cobalt diarsenide (Fdd2) | DFT (r2SCAN) | crystallographic density Dx: 7.53 g/cm³ | energy above the convex hull of competing phases: 8 meV atom⁻¹ | E_coh: 3.76 eV/atom [experiment: CoAs2 (arsenopyrite, P21/c): density 7.48 g/cm³ (298 K)]
CsCl-type LiTl | DFT-PBE | crystallographic density Dx: 8.24 g/cm³ | energy above the convex hull of competing phases: -30 meV atom⁻¹ | E_coh: 2.04 eV/atom | total DOS at the Fermi energy: 0.364 per eV per atom
Ba2GeS4 (Pnma) | r2SCAN+rVV10 | crystallographic density Dx: 4.20 g/cm³ | energy above the convex hull of competing phases: 15 meV atom⁻¹ | E_coh: 4.70 eV/atom [experiment: density 4.15 g/cm³ (orthorhombic)]
Tm2TeS2 (P-3m1) | DFT (r2SCAN) | crystallographic density Dx: 6.90 g/cm³ | energy above the convex hull of competing phases: 49 meV atom⁻¹
tetragonal sodium borohydride (P4_2/nmc) | DFT (r2SCAN) | crystallographic density Dx: 1.17 g/cm³ | energy above the convex hull of competing phases: -84 meV atom⁻¹ | E_coh: 3.15 eV/atom [experiment: NaBH4 (phase not stated): density 1.07 g/cm³ (298 K, cubic crystals)]
Fe2Ge3As3 (C2) | DFT (r2SCAN) | crystallographic density Dx: 5.48 g/cm³ | E_coh: 3.58 eV/atom
La3Al4B12 (P4/mmm) | DFT-PBE | crystallographic density Dx: 4.38 g/cm³ | energy above the convex hull of competing phases: 61 meV atom⁻¹ | E_coh: 5.79 eV/atom | total DOS at the Fermi energy: 0.28 per eV per atom
NiCo2S4 (Fd-3m) | DFT-PBE | crystallographic density Dx: 4.97 g/cm³ | energy above the convex hull of competing phases: -22 meV atom⁻¹ | E_coh: 4.34 eV/atom | total DOS at the Fermi energy: 0.46 per eV per atom
Ni2P2O7 (P-31m) | DFT (r2SCAN) | crystallographic density Dx: 3.77 g/cm³ | E_coh: 5.24 eV/atom [experiment: Ni2P2O7 (β, C2/m): density 4.1698 g/cm³ (single crystal, 853 K, X-ray density, high-temperature Weissenberg X-ray)]
potassium chromate (P-3m1) | DFT (r2SCAN) | crystallographic density Dx: 2.65 g/cm³ | energy above the convex hull of competing phases: 33 meV atom⁻¹ | E_coh: 4.48 eV/atom [experiment: K2CrO4 (orthorhombic, Pnma): density 2.732 g/cm³ (291 K)]
BaCaSn (P-62m) | DFT-PBE | crystallographic density Dx: 4.26 g/cm³ | energy above the convex hull of competing phases: 35 meV atom⁻¹ | E_coh: 2.97 eV/atom | total DOS at the Fermi energy: 0.02 per eV per atom
KMnZnAs2 (I-4m2) | DFT (r2SCAN) | crystallographic density Dx: 4.41 g/cm³ | E_coh: 2.80 eV/atom | total DOS at the Fermi energy: 0.25 per eV per atom
La2Y3P4 (R-3m) | DFT (r2SCAN) | crystallographic density Dx: 4.61 g/cm³ | E_coh: 5.37 eV/atom
Fe2OCl4 (P-1) | r2SCAN+U | crystallographic density Dx: 2.43 g/cm³ | energy above the convex hull of competing phases: 68 meV atom⁻¹
LaCuAs (P6_3/mmc) | DFT-PBE | crystallographic density Dx: 7.08 g/cm³ | energy above the convex hull of competing phases: 108 meV atom⁻¹ | E_coh: 4.51 eV/atom | total DOS at the Fermi energy: 0.94 per eV per atom
demicheleite-(I) (BiSI) (Pnma) | DFT (r2SCAN) | crystallographic density Dx: 6.22 g/cm³ | energy above the convex hull of competing phases: -11 meV atom⁻¹ | E_coh: 2.65 eV/atom [experiment: density 6.6 g/cm³ (paraelectric phase I)]
KMgP (P4/nmm) | DFT (r2SCAN) | crystallographic density Dx: 2.10 g/cm³ | energy above the convex hull of competing phases: -167 meV atom⁻¹ | E_coh: 2.79 eV/atom
C2HN3Cl4 (P21/m) | r2SCAN+D3 | crystallographic density Dx: 1.74 g/cm³
Mn2Pb15Se3 (R-3m) | r2SCAN+rVV10 | crystallographic density Dx: 10.23 g/cm³ | energy above the convex hull of competing phases: 60 meV atom⁻¹ | E_coh: 3.27 eV/atom | total DOS at the Fermi energy: 0.43 per eV per atom
PtZnGa (P4_2/mmc) | DFT (r2SCAN) | crystallographic density Dx: 10.60 g/cm³ | energy above the convex hull of competing phases: 32 meV atom⁻¹ | E_coh: 3.87 eV/atom | total DOS at the Fermi energy: 0.37 per eV per atom
nitrogen dioxide (P-3m1) | r2SCAN+rVV10 | crystallographic density Dx: 2.01 g/cm³ | energy above the convex hull of competing phases: 178 meV atom⁻¹ | E_coh: 3.55 eV/atom [experiment: NO2 (solid, Im-3): density 1.979 g/cm³ (78 K)]
Pa3ZrS4 (R-3m) | DFT (r2SCAN) | crystallographic density Dx: 9.44 g/cm³ | E_coh: 6.29 eV/atom | total DOS at the Fermi energy: 1.216 per eV per atom
Cu2HgS2 (P2_1/c), without spin polarization | DFT (r2SCAN) | crystallographic density Dx: 6.49 g/cm³ | E_coh: 3.05 eV/atom
double perovskite Ba2TmRuO6 | DFT (r2SCAN) | crystallographic density Dx: 7.47 g/cm³ | energy above the convex hull of competing phases: -79 meV atom⁻¹
potassium hexafluorostannate (Fm-3m) | DFT-PBE | crystallographic density Dx: 3.11 g/cm³ | energy above the convex hull of competing phases: 45 meV atom⁻¹ | E_coh: 4.02 eV/atom
KAlF4 (P2/c) | DFT (r2SCAN) | crystallographic density Dx: 2.73 g/cm³ | E_coh: 4.92 eV/atom
Sr3Ru2Tc2O12 (P-4) | DFT (r2SCAN) | crystallographic density Dx: 6.00 g/cm³ | energy above the convex hull of competing phases: 44 meV atom⁻¹ | E_coh: 5.44 eV/atom | total DOS at the Fermi energy: 0.12 per eV per atom
CaTh2Ni2 (P6_3/mmc) | r2SCAN+rVV10 | crystallographic density Dx: 7.40 g/cm³ | energy above the convex hull of competing phases: 181 meV atom⁻¹ | E_coh: 5.07 eV/atom | total DOS at the Fermi energy: 0.95 per eV per atom
NaAgPb2F6 (R3) | r2SCAN+rVV10 | crystallographic density Dx: 7.13 g/cm³ | energy above the convex hull of competing phases: 37 meV atom⁻¹ | E_coh: 3.93 eV/atom
LiSrVS4 (I-4) | DFT-PBE | crystallographic density Dx: 2.70 g/cm³ | energy above the convex hull of competing phases: 39 meV atom⁻¹ | E_coh: 4.25 eV/atom
Sc2MnPt (Fm-3m) | DFT (r2SCAN) | crystallographic density Dx: 7.71 g/cm³ | E_coh: 4.91 eV/atom | total DOS at the Fermi energy: 1.178 per eV per atom
potassium hypochromate (Pnma) | r2SCAN+U | crystallographic density Dx: 2.85 g/cm³ | energy above the convex hull of competing phases: -47 meV atom⁻¹